With PBEsol, we obtain for Ni2Be2Si (space group P3m1) a density of 5.20 g/cm³ and a states at Fermi level of 0.33 per eV per atom.

Calculations on monoclinic KYb₂NiO₅ (space group P2₁) with r2SCAN+U yield a volume of 12.5 Å³/atom.